Calculated properties

[ωB97M(2) with measured sublimation enthalpies and rev-vdW-DF2's formation energy of the solid] reaction 3 Rh(Me-amd)(CO)2(g) + 4 SiH3CH3(g) → Rh3Si4(s) + 3 HMe-amd(g) + 2 C2H4(g) + 6 CO(g) + 13/2 H2(g), HMe-amd: N,N'-dimethylacetamidine, Me-amd: N,N'-dimethylacetamidinate (remark: the same calculation in ωB97M-V missed its lab check): enthalpy of reaction at 298 K = -0.88 eV
[optB88-vdW//rev-vdW-DF2] Cu(cyclo[CH2CH2CHCHCH2CHCHCH])(hfac) adsorbed on Al-terminated θ-CuAl2(001), hfac: hexafluoroacetylacetonate (remark: the same calculation in rev-vdW-DF2 missed its lab check; a pose with a barely broken bond is lower; some starts fell apart, so it may be short-lived): ΔE_f (vs. Cu(s), CH4(g), H2O(g), HF(g), H2(g)) = 14.15 eV